Computed values

We ran r2SCAN+rVV10 on a (0 0 1)-oriented surface of monoclinic Cs$_3$ISb (C2/m, No. 12) and found that its surface energy is 0.1 J/m2.
We ran r2SCAN meta-GGA on the (01-11) surface of FeCo6Ga5 (P-3m1) and found that its surface energy is 2.0 J/m2.
When a (10$\bar{1}$1)-oriented surface of trigonal Ba$_3$FeO$_9$Ta$_2$ (P$\bar{3}$m1, No. 164) is calculated with r2SCAN meta-GGA, the surface energy is 1.1 J/m2.
We ran r2SCAN meta-GGA on the (11-21) surface of CaNiAl9 (P63/mmc) (no spin) and found that its surface energy is 1.0 J/m2.
When a (1 0 1)-oriented surface of tetragonal Ag$_2$Sn$_2$Sr (I4/mmm, No. 139) is calculated with r2SCAN meta-GGA, the surface energy is 0.7 J/m2.
When the (100) surface of cubic BaZrO3 (Pm-3m) is calculated with r2SCAN+rVV10, the surface energy is 1.4 J/m2.
When the (100) surface of Sr2Ga (C2/m) is calculated with r2SCAN+rVV10, the surface energy is 0.4 J/m2.
We ran r2SCAN+rVV10 on a (1 0 4)-oriented surface of tetragonal AgBi$_2$Y (P4/nmm, No. 129) and found that its surface energy is 0.8 J/m2.
When a (1 $\bar{1}$ 0)-oriented surface of triclinic Ag$_8$CuGe$_3$Hg$_4$O$_{16}$ (P1, No. 1) is calculated with r2SCAN meta-GGA, the surface energy is 0.4 J/m2.
When the (001) surface of CuNiMnO4 (Imma) is calculated with r2SCAN+U, the surface energy is 1.2 J/m2.
We ran r2SCAN+rVV10 on a (0 2 1)-oriented surface of orthorhombic carbon bisulfide (Cmce, No. 64) and found that its surface energy is 0.1 J/m2.
We ran r2SCAN+rVV10 on a (01$\bar{1}$1)-oriented surface of trigonal In$_3$Pt$_2$ (P$\bar{3}$m1, No. 164) and found that its surface energy is 1.1 J/m2.
When the (103) surface of Ga4SnAs2Te (I-42m) is calculated with r2SCAN+rVV10, the surface energy is 0.7 J/m2.
When a (1 0 0)-oriented surface of orthorhombic Au$_2$Cs$_3$ (Pnma, No. 62) is calculated with r2SCAN meta-GGA, the surface energy is 0.1 J/m2.
When a (1 3 0)-oriented surface of orthorhombic Ba$_2$La$_2$Se$_5$ (Cmcm, No. 63) is calculated with r2SCAN+rVV10, the surface energy is 0.6 J/m2.
We ran r2SCAN meta-GGA on a (1 0 1)-oriented surface of monoclinic GaGe$_2$Li$_5$O$_8$ (P2$_1$, No. 4) (remark: perhaps lowered by a distortion) and found that its surface energy is 1.1 J/m2.
We ran DFT (PBEsol) on the (001) surface of HoGaO3 (Pnma) and found that its surface energy is 1.5 J/m2.
When the (130) surface of Ta4N5 (I4/m) is calculated with r2SCAN+rVV10, the surface energy is 1.9 J/m2.
We ran r2SCAN+rVV10 on a (1 0 1)-oriented surface of tetragonal Ag$_2$BeS$_4$Sn (I$\bar{4}$, No. 82) and found that its surface energy is 0.6 J/m2.
We ran r2SCAN+rVV10 on a (2 3 0)-oriented surface of monoclinic Ag$_2$MgSe$_4$Si (Pc, No. 7) (remark: perhaps lowered by a distortion) and found that its surface energy is 0.4 J/m2.
When a (2 0 $\bar{1}$)-oriented surface of monoclinic Bi$_2$GaO$_5$ (Cc, No. 9) is calculated with r2SCAN meta-GGA (remark: may be polar), the surface energy is 0.7 J/m2.
When a (2 0 $\bar{1}$)-oriented surface of monoclinic AsCo$_{24}$Ir$_7$Sc$_{16}$ (C2/m, No. 12) is calculated with r2SCAN meta-GGA, the surface energy is 1.9 J/m2.
We ran r2SCAN+rVV10 on a (1 0 1)-oriented surface of tetragonal CdN$_2$Si (I$\bar{4}$2d, No. 122) and found that its surface energy is 2.3 J/m2.
When a (2 0 $\bar{1}$)-oriented surface of monoclinic O$_6$TiV$_2$ (Cm, No. 8) is calculated with r2SCAN+U (remark: may be polar), the surface energy is 0.8 J/m2.
When a (0001)-oriented surface of hexagonal IO$_6$RbSn (P6$_3$22, No. 182) is calculated with r2SCAN meta-GGA (remark: may be polar), the surface energy is 0.9 J/m2.
When a (1 1 0)-oriented surface of tetragonal Ag$_2$SiTe$_4$Zn (I$\bar{4}$, No. 82) is calculated with r2SCAN+rVV10, the surface energy is 0.6 J/m2.
When the (001) surface of MnCo5Ga6 (Immm) is calculated with r2SCAN meta-GGA, the surface energy is 1.4 J/m2.
When the (010) surface of Cu2ZnGeTe3S (P1) is calculated with r2SCAN meta-GGA, the surface energy is 0.4 J/m2.
When a (1 0 1)-oriented surface of orthorhombic BiGaO$_3$ (Pcca, No. 54) is calculated with r2SCAN+rVV10, the surface energy is 0.9 J/m2.
We ran r2SCAN meta-GGA on a (1 1 0)-oriented surface of cubic Al$_6$Mg$_4$O$_{12}$Te (I$\bar{4}$3m, No. 217) (remark: may be polar) and found that its surface energy is 1.8 J/m2.
When a (2 0 $\bar{1}$)-oriented surface of monoclinic Ag$_2$GeHgS$_2$Se$_2$ (C2, No. 5) is calculated with r2SCAN+rVV10 (remark: perhaps lowered by a distortion), the surface energy is 0.5 J/m2.
When the (111) surface of ScNi2In (Fm-3m) (no spin) is calculated with r2SCAN meta-GGA, the surface energy is 1.7 J/m2.